When CdPbSe2 (P3m1) is calculated with PET-MAD-S 1.6+D3(BJ) (machine-learned potential) (remark: without LO-TO splitting), the highest-frequency Γ mode without LO–TO splitting is 177 cm-1.
When PdMnSbBi (P3m1) (+0.75% biaxial strain in the (0001) plane) is calculated with DFT-PBEsol, the cell volume per atom is 21.1 Å^3/atom.